First-principles data

substitutional Al on the Rh site at the Σ3 (111)[11̄0] symmetric tilt grain boundary of CsCl-type RhAl, substituting on the most open Rh site, one antisite atom per 0.61 nm² by r²SCAN (remark: not checked against measurements) → segregation energy from a substitutional site in bulk RhAl (negative if bound) -0.78 eV